PBEsol gives AgLi2P (0001) (space group P63/mmc, No. 194) (19.0 Å film) a WF of 2.0 eV.
LDA gives a sheet of YInCl2 (space group R3m) (3 layers) (remark: doubtful) a WF of 4.9 eV.
PBE gives ordered Si1.5Ge0.5C (1 0 0) (space group Imm2, No. 44) (4.7 Å film) a WF of 5.3 eV.
LDA gives CoNiS2 (10-10) (space group P-3m1, No. 164) (11.6 Å film) a WF of 5.6 eV.
WC predicts that NiPtGeSi (1 0 0) (space group Pmn21, No. 31) (3.6 Å film) has a WF of 4.8 eV.
optB88-vdW gives ordered Hf0.5Zr0.5Ge (1 0 0) (space group Pmmn, No. 59) (4.0 Å film) a WF of 3.7 eV.
When NbN (phase not stated) is measured, the work function is 3.92 eV. r²SCAN predicts that the (11-20) surface of WC-type NbN (space group P-6m2) (5.8 Å film) has a WF of 4.1 eV.
rVV10 predicts that a (111) slab of Pt3Ti (about 9 Å thick, with Ni for the outermost Pt) has a WF of 4.9 eV.
LDA gives PtTiSi2 (1 0 0) (space group Pmn21, No. 31) (4.0 Å film) a WF of 4.7 eV.
PBE predicts that rock-salt InTe (0 0 1) (18.5 Å film) has a WF of 4.2 eV.
PBE gives Hf5C2N3 (1 1 0) (space group I4/mmm, No. 139) (6.8 Å film) a WF of 2.7 eV.
PBEsol predicts that Al2MgSi2 (11-20) (space group P-3m1, No. 164) (8.1 Å film) has a WF of 4.3 eV.
PBEsol gives TaTiSi4 (0 1 0) (space group Amm2, No. 38) (3.5 Å film) a WF of 4.7 eV.
PBE predicts that the (11-20) surface of HfZrN2 (space group P-6m2) (7.9 Å film) has a WF of 3.8 eV.
In experiments on Zr (α, P63/mmc), the work function is 4.05 eV. RPBE gives α-Zr (0001) (10.2 Å film) a WF of 4.0 eV.
PBEsol gives 211 MAX phase AlNb2C (11-20) (4.6 Å film) a WF of 3.7 eV.
PBEsol predicts that Zn2Th3La (1 1 0) (space group Fmm2, No. 42) (7.3 Å film) has a WF of 3.2 eV.
PBE gives a (001) slab of GaCo2As (about 9 Å thick (on the ordered crystal's own axes), with Pt for the outermost Co) (remark: doubtful) a WF of 4.8 eV.
PBEsol predicts that half-Heusler BiCuMg (1 1 0) (11.2 Å film) has a WF of 4.1 eV.
PBEsol predicts that ordered NbAs0.5P0.5 (0 1 0) (space group Imm2, No. 44) (6.8 Å film) has a WF of 4.7 eV.
PW91 predicts that Ta2CN (1 0 0) (space group Imm2, No. 44) (6.0 Å film) has a WF of 3.9 eV.
LDA predicts that the (100) surface of Si3CGe2 (space group Imm2) (5.5 Å film) has a WF of 5.0 eV.
PBEsol gives AgCoY2Sb2 (11-20) (space group R3m, No. 160) (6.8 Å film) a WF of 3.7 eV.
PBE gives Nb2CN (0 1 0) (space group Pmmn, No. 59) (4.4 Å film) a WF of 3.3 eV.